Simulation summary

Within HSE06-D3(BJ)//r²SCAN+rVV10, the reaction O-[C4H12NSi]* + Hf(NMe2)4 → O-Hf(NMe2)3* + [C4H12NSi]NMe2 (Hf(NMe2)4 = tetrakis(dimethylamido)hafnium) at a full inhibitor layer of bis(dimethylamino)dimethylsilane (bound by SiMe2(NMe2)2 + H* → SiC4H12N* + C2H7N; 1.8 per nm²) on amorphous Al<sub>2</sub>O<sub>3</sub> with 7.2 OH per 100 Å² of surface (1.11 nm² cell) (remark: not checked against measurements; from a constrained structure, not a true saddle; one patch of a glass that a learned potential made; the slab has a lower form) is found to have a ΔE<sub>TS</sub> (vs. separated reactants) of 1.58 eV and a reaction barrier from the adsorbed state of 2.26 eV.

Within ωB97M-V//r²SCAN+rVV10, the reaction [C2H2N3]* + Ru(EtCp)2 → EtCp* + [C2H2N3]Ru(EtCp) (Ru(EtCp)2 = bis(ethylcyclopentadienyl)ruthenium) at a full inhibitor layer of 1,2,4-triazole (bound by triazole + OH* → C2H2N3* + H2O; 3.4 per nm²), less one molecule per cell, on amorphous SiO<sub>2</sub> with 4.1 OH per 100 Å² of surface (1.45 nm² cell) (remark: not checked against measurements; a higher saddle may lie on the way; from a constrained structure, not a true saddle; one patch of a glass that a learned potential made; the slab has a lower form) is found to have a ΔE<sub>TS</sub> (vs. separated reactants) of 2.75 eV and a reaction barrier from the adsorbed state of 3.72 eV.

Within r²SCAN+rVV10, the reaction HfCl4 → HfCl3* + Cl* at a full inhibitor layer of 3-hexyne (bound by hexyne → C6H9* + ½ H2; 2.7 per nm²) on Cu (111), bare (1.48 nm² cell) (remark: not checked against measurements; the inhibitors move aside, over an unknown barrier) is found to have a ΔE<sub>TS</sub> (vs. separated reactants) of -0.56 eV, a reaction barrier from the adsorbed state of 0.41 eV, an increase in TS energy caused by the inhibitor, relative to the uninhibited surface, each at its best site of 0.55 eV and a reaction energy from the separated reactants to the adsorbed products of -0.68 eV.

Within r²SCAN+rVV10, the reaction Ru(tmm)(CO)3 → C7H5O3Ru* + H* (by C-H scission; Ru(tmm)(CO)3 = tricarbonyl(trimethylenemethane)ruthenium) at a full inhibitor layer of butylphosphonic acid (bound by BuPO3H2 → PC4H10O3* + ½ H2; 5.7 per nm²) on bare Ru(0001) (1.57 nm² cell) (remark: not checked against measurements; a surface atom is drawn up, over an unknown barrier; from a constrained structure, not a true saddle; its electronic state is in doubt; the reference layer relaxed to a lower form) is found to have a ΔE<sub>TS</sub> (vs. separated reactants) of 7.89 eV, a reaction barrier from the adsorbed state of 8.29 eV and an increase in TS energy caused by the inhibitor, relative to the uninhibited surface, each at its best site of 11.52 eV.